1. tetragonal GeO2, platinum substitutional on germanium, charge +1, spin 1/2, about D2h symmetry, nucleus: Ge with 6 O at 1.85 to 1.92 Å, 3.48 Å from the atom with the most spin, mean of 4 alike: r2SCAN on HSE06 geometries quadrupole coupling eQVzz/h of ⁷³Ge 14.6 MHz, net spin on the atom (in its Voronoi cell) -0.002 electrons